Within WC, TiCoAl₂ (P4/mmm) is found to have a total magnetic moment per atom of 0.09 μB/atom. Within r2SCAN meta-GGA, Rh2FeAl (P4/mmm) is found to have a total magnetic moment per atom of 1.09 μB/atom. ZrTiZn₄ (F4̄3m) was studied in GGA-PBEsol, where its total magnetic moment per atom equals 0.33 μB/atom. Within r2SCAN meta-GGA, Cr₃WSb₈ (P422) is found to have a total magnetic moment per atom of 0.80 μB/atom. BaMoAsO6 (P312) was studied in r2SCAN meta-GGA, where its total magnetic moment per atom equals 0.11 μB/atom. Mg2Sc2MoWO8 (C2/m) was studied in r²SCAN+D3(BJ)-ATM (remark: not the ground state), where its total magnetic moment per atom equals 0.00 μB/atom. Within GGA-PBEsol, MnSnN₂ (I4̄2d) (remark: not the ground state) is found to have a total magnetic moment per atom of 1.22 μB/atom. Within vdW-DF, YMn₂GeSi (I4mm) is found to have a total magnetic moment per atom of 0.80 μB/atom.